monoclinic Hg3WO4 (C2/c, No. 15), temperature: 600, bands: hse06, carriers: holes, doping: 19 by strained cells' stresses (r²SCAN+U) → AMSET input longitudinal modulus 58 GPa